| formula | space group | case | theory | remark | result |
|---|---|---|---|---|---|
| sulvanite-type Cu3TaSe4 | - | +1.6% [111] uniaxial strain | optB88-vdW | - | reciprocal of the direction-averaged inverse hole effective mass 0.663 mₑ; energy relative to the unstrained structure 0.781 meV/atom; uniaxial tensile stress (negative in compression) 0.739 GPa |
| MgZnO2 | Pm | (001) biaxial strain, ε = -2.25% | DFT (PBE) | - | reciprocal of the direction-averaged inverse hole effective mass 1.084 mₑ; energy relative to the unstrained structure 7.078 meV/atom; direction-averaged in-plane stress σip (positive for tension) -3.920 GPa |
| Na2Ba2H3F3 | P-4m2 | pressure: 6 GPa | DFT (PBEsol) | - | reciprocal of the direction-averaged inverse hole effective mass 1.566 mₑ |
| Se5Te | C2 | (010) biaxial strain, ε = +1.5% | PBE+D3(BJ) | doubtful: the gap is so narrow that the bands may be inverted | reciprocal of the direction-averaged inverse hole effective mass 0.233 mₑ |
| CuTe2I | P21/c | - | DFT (r2SCAN) | doubtful | reciprocal of the direction-averaged inverse hole effective mass 0.822 mₑ |
| YTaO4 | P-4m2 | - | DFT (PBE) | - | reciprocal of the direction-averaged inverse hole effective mass 1.495 mₑ |
| Mg2ZnO3 | P3m1 | +0.8% biaxial strain in the (0001) plane | DFT (LDA) | - | reciprocal of the direction-averaged inverse hole effective mass 1.043 mₑ; energy relative to the unstrained structure 0.771 meV/atom; direction-averaged in-plane stress σip (positive for tension) 1.406 GPa |
| NaNbO3 | R3m | - | rSCAN | doubtful | reciprocal of the direction-averaged inverse hole effective mass 1.645 mₑ |
| CuH4NiO4 | P-1 | - | r²SCAN+rVV10 | doubtful | reciprocal of the direction-averaged inverse hole effective mass 1.351 mₑ |
| InAlSb2 | P-4m2 | +0.5% [100] uniaxial strain | DFT (PBEsol) | - | reciprocal of the direction-averaged inverse hole effective mass 0.078 mₑ; energy relative to the unstrained structure 0.160 meV/atom; uniaxial tensile stress (negative in compression) 0.328 GPa |
| TiRuO3 | R3c | - | DFT (LDA) | - | reciprocal of the direction-averaged inverse hole effective mass 0.883 mₑ |
| Sr2ZrSnO6 | Pmm2 | using the Ca2ZrSnO6 cell parameters | DFT (PBEsol) | doubtful | reciprocal of the direction-averaged inverse hole effective mass 1.732 mₑ |
| BaSrTi2O6 | I4mm | +2% [100] uniaxial strain, lateral dimensions fixed | DFT (PBEsol) | doubtful | reciprocal of the direction-averaged inverse hole effective mass 1.173 mₑ |
| tetragonal BaTiO3 | P4mm | -3% [001] uniaxial strain | DFT (LDA) | - | reciprocal of the direction-averaged inverse hole effective mass 1.176 mₑ |
| Mg3Zn2CdS3Se3 | P31m | +1.2% [0001] uniaxial strain | DFT (PBEsol) | - | reciprocal of the direction-averaged inverse hole effective mass 0.338 mₑ; energy relative to the unstrained structure 0.704 meV/atom; uniaxial tensile stress (negative in compression) 0.819 GPa |
| β-MgCl2 | P-3m1 | - | DFT (r2SCAN) | - | reciprocal of the direction-averaged inverse hole effective mass 1.316 mₑ |
| La2ScInO6 | P21/c | +2.4% biaxial strain in the (001) plane | vdW-DF-C09 | - | reciprocal of the direction-averaged inverse hole effective mass 1.323 mₑ |
| theta-Al2O3 | - | -1% [001] uniaxial strain | DFT (PBEsol) | - | reciprocal of the direction-averaged inverse hole effective mass 4.181 mₑ; energy relative to the unstrained structure 0.909 meV/atom; uniaxial tensile stress (negative in compression) -2.890 GPa |
| Sn3SSe5 | P3m1 | - | PBE+D3(BJ) | - | reciprocal of the direction-averaged inverse hole effective mass 0.617 mₑ |
| defect chalcopyrite CdAl2Te4 | I-4 | - | RPBE+D3 | - | reciprocal of the direction-averaged inverse hole effective mass 0.297 mₑ |
| ScTaO4 | P-4m2 | - | PW91 | - | reciprocal of the direction-averaged inverse hole effective mass 1.218 mₑ |
| TlAsF6 | R-3 | using the KAsF6 cell parameters | r²SCAN+rVV10 | - | reciprocal of the direction-averaged inverse hole effective mass 3.716 mₑ |
| AgBS2 | I-42d | - | DFT (PBEsol) | - | reciprocal of the direction-averaged inverse hole effective mass 0.804 mₑ |
| Li2CdSnS4 | Pmn21 | (001) biaxial strain, ε = +1.2% | DFT (PBEsol) | - | reciprocal of the direction-averaged inverse hole effective mass 0.585 mₑ; energy relative to the unstrained structure 1.443 meV/atom; direction-averaged in-plane stress σip (positive for tension) 0.850 GPa |
| Li3CaMnN3 | R-3 | - | DFT (PBE) | doubtful | reciprocal of the direction-averaged inverse hole effective mass 2.823 mₑ |
| TaSbO5 | Pm | (100) biaxial strain, ε = +1.6% | DFT (PBE) | - | reciprocal of the direction-averaged inverse hole effective mass 2.084 mₑ |
| Pb2HfTiO6 | P4mm | +1.6% equibiaxial strain in (001), other strain components zero | DFT (PBEsol) | - | reciprocal of the direction-averaged inverse hole effective mass 0.588 mₑ |
| AsAl2BN4 | Pm | +1.5% equibiaxial strain in (001), other strain components zero | DFT (PBE) | - | reciprocal of the direction-averaged inverse hole effective mass 1.344 mₑ; energy relative to the unstrained structure 6.451 meV/atom; direction-averaged in-plane stress σip (positive for tension) 7.025 GPa |
| GeBr4 | P-43m | +4.5% biaxial strain in the (001) plane | DFT (LDA) | doubtful | reciprocal of the direction-averaged inverse hole effective mass 2.129 mₑ |
| wurtzite AlN | - | +2% [0001] uniaxial strain, lateral dimensions fixed | PBE+D2 | - | reciprocal of the direction-averaged inverse hole effective mass 0.732 mₑ; energy relative to the unstrained structure 4.904 meV/atom; uniaxial tensile stress (negative in compression) 7.546 GPa |
| Cd2B2O5 | P-1 | +0.5% biaxial strain in the (010) plane | DFT (PBE) | doubtful | reciprocal of the direction-averaged inverse hole effective mass 4.030 mₑ |
| In3AlO6 | R3 | - | mBJ | doubtful | reciprocal of the direction-averaged inverse hole effective mass 2.788 mₑ |